r2SCAN+rVV10//rev-vdW-DF2 gives the surface step Ir(CH2CHCH2)2* + H* → Ir(CH2CHCH2)* + CH3CHCH2* on the (111) face of iridium (remark: the same calculation in rev-vdW-DF2 missed its lab check; the barrier may be far too high, as the path may not begin at the reactant's lowest pose) a reaction barrier referenced to the separately adsorbed reactants of 1.35 eV. binary-encounter-Bethe (BEB) theory on Hartree-Fock orbitals with an ωB97M-V threshold gives gaseous Hf(OMe)3 (name: trimethoxohafnium) (remark: not checked against measurements; Hartree-Fock's electronic state may differ from DFT's) a total ionisation cross section σ_ion for 50 eV electrons of 15.9 Å², a total ionisation cross section σ_ion for 70 eV electrons of 17.2 Å², a total ionisation cross section σ_ion for 100 eV electrons of 17.1 Å², a total ionisation cross section σ_ion for 200 eV electrons of 14.0 Å², a total ionisation cross section σ_ion for 500 eV electrons of 8.46 Å² and a total ionisation cross section σ_ion for 1000 eV electrons of 5.18 Å². scalar-relativistic r2SCAN gives the isolated neutral He–Pt diatomic system (pair potential normalized to the Coulomb repulsion of the bare nuclei, lowest electronic state obtained) (remark: not checked against measurements) an interatomic screening function at 0.1 Å separation of 0.424, an interatomic screening function at 0.125 Å separation of 0.361, an interatomic screening function at 0.15 Å separation of 0.309, an interatomic screening function at 0.2 Å separation of 0.227, an interatomic screening function at 0.25 Å separation of 0.173 and an interatomic screening function at 0.3 Å separation of 0.137. r2SCAN+rVV10 gives SO2 adsorbed on α-quartz SiO2(0001) with 9.7 geminal silanols per nm² (coverage 0.70 per nm², intact) (remark: this method missed its lab check) an energy of adsorption, negative when adsorption is favorable of -0.37 eV. collision-limit rate theory on PBE0-D3(BJ)//ωB97X-D3(BJ) predicts that the gas-phase formation of IrCl(CO)4 and AlHCl2 from IrH(CO)4 and AlCl3 via ligand exchange (remark: not checked against measurements; no saddle was found, and the real rate may be far lower; one step's saddle wasn't found in DFT) has an upper bound on log10(k∞/cm³ molecule⁻¹ s⁻¹) at 100 °C of -30.5, an upper bound on log10(k∞/cm³ molecule⁻¹ s⁻¹) at 200 °C of -26.0, an upper bound on log10(k∞/cm³ molecule⁻¹ s⁻¹) at 300 °C of -23.0 and an upper bound on log10(k∞/cm³ molecule⁻¹ s⁻¹) at 400 °C of -20.9. r2SCAN on r2SCAN+rVV10 geometries predicts that a freestanding (001)-oriented Hf0.5Zr0.5O2 thin film 6 cation layers thick, cut from the ferroelectric orthorhombic Pca2_1 phase (P ∥ c, alternating Hf/Zr planes, 1×2 cell, 1 adsorbed F⁻ (+ face) and 1 O → F (− face) per 53 Å²) (remark: not checked against measurements; includes the effect of the field from its faces' net charge; rough, as the bare film leaves this phase) has a per-pair energy of placing charges on the bare film's surfaces by reaction with HF and elimination of H2O (negative means energetically favourable) of -0.918 eV. rev-vdW-DF2 gives the surface reaction Al(CH2CHCH2)I_ads → Al(CH2CHCH2)_ads + I_ads on CoAl(110), Al/Co termination a stretched Al-I bond length in the TS geometry (bond breaking) of 3.67 Å, a TS imaginary mode frequency with a frozen slab (absolute value) of 10 cm-1, a q_Bader(ads) at the TS of -0.03 e and a ΔE_ZPE‡ for the forward reaction of 0.00 eV. PBEsol + transition-state theory with r2SCAN vibrations predicts that the rhodium silicide RhSi in P213 (Rh excess of 0.2 at.%) (remark: the same calculation in r2SCAN missed its lab check on diffusion in compounds; a lower path may exist) has a local Arrhenius slope at 300 °C, as an activation energy, of the net-transport (not tracer) diffusivity of Rh of 1.11 eV, a log₁₀(D / cm² s⁻¹) for net Rh transport at 100 °C (non-tracer) of -21.7, a log₁₀(D / cm² s⁻¹) for net Rh transport at 300 °C (non-tracer) of -16.5 and a log₁₀(D / cm² s⁻¹) for net Rh transport at 400 °C (non-tracer) of -15.0. hybrid DFT (HSE06) gives C_Se in a puckered SnSe single layer without substrate (remark: an unsure charge correction; such values missed their lab check) a (0/2−) thermodynamic transition level above the valence band edge of 0.93 eV, a (0/2−) thermodynamic transition level below the conduction band edge of 0.67 eV and an ε(0/-2) − E_vac of -3.84 eV. DD-r2SCAN predicts that the Si_C–N_C center in diamond (C) (energetically preferred configuration in each charge state) has a lowest principal value of the defect elastic dipole, q = +1, Fermi energy at the valence-band maximum (expansion positive) of 22.2 eV, an elastic dipole tensor, middle principal component, q = +1, EF at VBM, positive if the defect expands the lattice of 25.5 eV and a largest elastic dipole eigenvalue at charge +1, Fermi energy at the valence-band maximum (positive if the lattice expands) of 25.5 eV. r2SCAN+rVV10 gives one Ti atom on free-standing monolayer 1T-ZrS2 with two S vacancies, one in each face and as close as they can be (where it lands, in a periodic sheet of 46 atoms) a highest occupied level relative to vacuum on the atom side of -4.77 eV and a LUMO energy relative to the vacuum level on the atom's side of -4.56 eV. r2SCAN+rVV10 predicts that the band of the rock of CH2 bonded to C and N (mixed with the rock of CH3 bonded to C; one mode per cell) at the reacting site after the step Si-H* + Hf(NEtMe)4 → Si-NEtMe* + HfH(NEtMe)3 on (2×1)-reconstructed Si(100) surface with each dimer atom capped by a single H (lateral cell size 1.2 nm²) (remark: the product may have lower forms) has a harmonic frequency of 793 cm-1 and a harmonic frequency of the deuterated isotopologue (D replacing H) of 584 cm-1. PBEsol + transition-state theory with r2SCAN vibrations gives interstitial Si in Rh2Si in Pnma (remark: the same calculation in r2SCAN missed its lab check on diffusion in compounds) a log10(D_defect,b / cm² s⁻¹) at 300 °C of -6.2. DFT (r2SCAN) gives Cu migration by the interstitial mechanism in TiC in Fm-3m a Bader atomic charge of copper in the transition-state configuration of 0.12 e, a Cu magnetic moment at the saddle point of 0.0 Bohr magnetons, a relaxation volume ΔV_rel at the transition state of 18.4 Å^3, a minimum Cu-C distance at the transition state of 1.80 Å and a minimum Cu-Ti distance at the transition state of 2.05 Å. RPA@PBEsol//r2SCAN+rVV10 gives the reaction HBr(g) → HBr(surface, split or whole) on clean (100) surface of MgO following HBr adsorption to a coverage of 0.7 molecules/nm² (lateral cell area of 1.41 nm²) (remark: not checked against measurements) a mean energy of reaction for building up this coverage from zero of -1.27 eV. PBEsol ΔSCF on HSE06 geometries predicts that a P atom (bonded to 4 In at 2.55 to 2.56 Å; 2.3 Å into the InP from the interface) in a stack of In0.5Ga0.5As grown pseudomorphically on InP(001) (remark: atoms' shifts narrowly missed their lab check; one small model of the interface; the alloy is an ordered stand-in) has an EB − ⟨EB⟩ for P 2p (average taken inside the InP) of -0.01 eV, a ΔEB(P 2p, initial state) relative to the InP interior mean of 0.01 eV and a core-hole screening contribution to the P 2p shift with respect to the average line in the interior of the InP of -0.02 eV.